When NaInO2 [R-3m] is calculated with the study of doping limits (r2SCAN, against HSE06's band edges), the n-type doping limit below the conduction-band bottom is -0.71 eV, the p-type doping limit above the valence-band top is 0.80 eV and the lower doping limit is -0.71 eV.
We ran the study of doping limits (r2SCAN, against HSE06's band edges) on BaPbCl2F2 [P4mm] and found that its n-type doping limit below the conduction-band bottom is 1.19 eV, its p-type doping limit above the valence-band top is 0.66 eV and its higher doping limit is 1.19 eV.
We ran the study of doping limits (r2SCAN, against HSE06's band edges) on LiAlTiO4 [Imma] and found that its n-type doping limit below the conduction-band bottom is 0.40 eV and its p-type doping limit above the valence-band top is 2.46 eV.
We ran the study of doping limits (r2SCAN+rVV10, against HSE06's band edges) on Mg2ZnTe3 [Cc] and found that its n-type doping limit below the conduction-band bottom is 0.46 eV, its p-type doping limit above the valence-band top is 0.05 eV and its higher doping limit is 0.46 eV.
We ran the study of doping limits (r2SCAN, against HSE06's band edges) on LiYOSe [P4/nmm] and found that its n-type doping limit below the conduction-band bottom is 0.13 eV and its p-type doping limit above the valence-band top is 0.09 eV.
We ran the study of doping limits (r2SCAN+rVV10, against HSE06's band edges) on orthorhombic BaZn2As2 and found that its n-type doping limit below the conduction-band bottom is -0.04 eV and its p-type doping limit above the valence-band top is -0.96 eV.
When Tl2HgSnTe4 [I-42m] is calculated with the study of doping limits (r2SCAN+rVV10, against HSE06's band edges), the n-type doping limit below the conduction-band bottom is -0.166 eV.
We ran the study of doping limits (r2SCAN, against HSE06's band edges) on LiSrBS3 [Pnma] and found that its n-type doping limit below the conduction-band bottom is 1.29 eV, its p-type doping limit above the valence-band top is 0.80 eV and its higher doping limit is 1.29 eV.
When Ag2In2Te3S [C2] is calculated with the study of doping limits (r2SCAN, against HSE06's band edges), the n-type doping limit below the conduction-band bottom is -0.04 eV and the p-type doping limit above the valence-band top is -0.03 eV.
When HgInAlTe4 [I-4] is calculated with the study of doping limits (r2SCAN+rVV10, against HSE06's band edges), the n-type doping limit below the conduction-band bottom is 0.36 eV, the p-type doping limit above the valence-band top is 0.38 eV and the lower doping limit is 0.36 eV.
We ran the study of doping limits (r2SCAN+rVV10, against HSE06's band edges) on Cu2CdSnTe2S2 [Fmm2] and found that its n-type doping limit below the conduction-band bottom is 0.16 eV, its p-type doping limit above the valence-band top is -0.11 eV and its higher doping limit is 0.16 eV.
We ran the study of doping limits (r2SCAN+rVV10, against HSE06's band edges) on CsSbSe2 [P21/c] and found that its n-type doping limit below the conduction-band bottom is 0.30 eV.
When chalcopyrite ZnGeP2 [I-42d] is calculated with the study of doping limits (r2SCAN, against HSE06's band edges), the n-type doping limit below the conduction-band bottom is 0.23 eV, the p-type doping limit above the valence-band top is -0.15 eV and the lower doping limit is -0.15 eV.
We ran the study of doping limits (r2SCAN+rVV10, against HSE06's band edges) on CaYSbSe4 [P2/m] and found that its n-type doping limit below the conduction-band bottom is 0.81 eV, its p-type doping limit above the valence-band top is 0.20 eV and its higher doping limit is 0.81 eV.
We ran the study of doping limits (r2SCAN+rVV10, against HSE06's band edges) on Ge3TeSe2 [P3m1] and found that its n-type doping limit below the conduction-band bottom is 0.586 eV and its p-type doping limit above the valence-band top is -0.50 eV.
When In2GeSe [I-42d] is calculated with the study of doping limits (r2SCAN+rVV10, against HSE06's band edges), the n-type doping limit below the conduction-band bottom is -0.689 eV and the p-type doping limit above the valence-band top is 0.37 eV.
When BaAg2GeS4 [I-42m] is calculated with the study of doping limits (r2SCAN+rVV10, against HSE06's band edges), the n-type doping limit below the conduction-band bottom is 0.92 eV.
When CaNd2Te4 [I-42d] is calculated with the study of doping limits (r2SCAN+rVV10, against HSE06's band edges), the n-type doping limit below the conduction-band bottom is -0.06 eV, the p-type doping limit above the valence-band top is 0.92 eV and the lower doping limit is -0.06 eV.
When CuAlP2S6 [R3] is calculated with the study of doping limits (r2SCAN+rVV10, against HSE06's band edges), the n-type doping limit below the conduction-band bottom is 1.90 eV, the p-type doping limit above the valence-band top is 1.06 eV and the lower doping limit is 1.06 eV.
When NaBC [P63/mmc] is calculated with the study of doping limits (r2SCAN, against HSE06's band edges), the n-type doping limit below the conduction-band bottom is 0.87 eV, the p-type doping limit above the valence-band top is -0.23 eV and the higher doping limit is 0.87 eV.
We ran the study of doping limits (r2SCAN+rVV10, against HSE06's band edges) on Cd4BeTe5 [I-4] and found that its n-type doping limit below the conduction-band bottom is 0.21 eV, its p-type doping limit above the valence-band top is -0.43 eV and its lower doping limit is -0.43 eV.
We ran the study of doping limits (r2SCAN, against HSE06's band edges) on ZnBeSe2 [I-42d] and found that its n-type doping limit below the conduction-band bottom is 0.86 eV, its p-type doping limit above the valence-band top is -0.51 eV and its higher doping limit is 0.86 eV.
When MgSiSb2 [I-42d] is calculated with the study of doping limits (r2SCAN, against HSE06's band edges), the n-type doping limit below the conduction-band bottom is 0.45 eV and the p-type doping limit above the valence-band top is 0.16 eV.
When ordered Mg0.8Zn0.2O [C2/m] is calculated with the study of doping limits (r2SCAN, against HSE06's band edges), the n-type doping limit below the conduction-band bottom is 1.337 eV and the p-type doping limit above the valence-band top is 0.35 eV.